{"formula": "4H-CSi", "case": "point defect Ag_Si, h configuration on the Si sublattice, M(q = -2) = 1 μ_B, M(q = -3) = 0 μ_B, with the q = -3 state metastable", "xc": "HSE06 + one-dimensional multiphonon theory", "remark": "such values missed their lab check badly, and real capture can be far faster", "direct multiphonon capture cross-section at 300 K (electron capture at charge -2) [cm²]": 4.9e-20, "direct multiphonon capture cross-section at 150 K (electron capture at charge -2) [cm²]": 3.8e-21, "direct multiphonon capture cross-section at 450 K (electron capture at charge -2) [cm²]": 1.8e-19, "direct multiphonon capture coefficient at 300 K (electron capture at charge -2) [cm³/s]": 9.7e-13, "activation energy of the capture cross-section near 300 K (electron capture at charge -2) [eV]": 0.09}
{"formula": "monoclinic HfO₂", "case": "point defect N_O, O site with 3 Hf ligands, mean bond length 2.08 Å, net spin moment 1 μB when the charge is 0 and 0 μB when it is -1, metastable geometry at charge -1", "xc": "HSE06 + one-dimensional multiphonon theory", "remark": "one charge is never the lowest (negative U); the host also self-traps holes; from an extrapolated curve; other routes probably dominate; near or past the s-wave limit, so it only shows fast capture; such values missed their lab check badly, and real capture can be far faster", "direct multiphonon capture cross-section at 300 K (hole capture at charge -1) [cm²]": 1.5e-15, "direct multiphonon capture cross-section at 150 K (hole capture at charge -1) [cm²]": 8.2e-16, "direct multiphonon capture cross-section at 450 K (hole capture at charge -1) [cm²]": 3e-15, "direct multiphonon capture coefficient at 300 K (hole capture at charge -1) [cm³/s]": 9.7e-09, "activation energy of the capture cross-section near 300 K (hole capture at charge -1) [eV]": 0.04}
{"formula": "β-Si3N4", "sg": "P63/m", "case": "interstitial H next to interstitial O, net spin 1 μB at charge 0 and 0 μB at charge -1, in a metastable form at charge 0", "xc": "r²SCAN + one-dimensional multiphonon theory with HSE06 coupling", "remark": "one charge is never the lowest (negative U); from an extrapolated curve; near or past the s-wave limit, so it only shows fast capture; such values missed their lab check badly, and real capture can be far faster", "direct multiphonon capture cross-section at 300 K (hole capture at charge -1) [cm²]": 1.8e-14}